{"compound": "Li2FeW3O12", "space_group": "P-1", "method": "r²SCAN+U", "formation energy [eV per atom]": -2.08}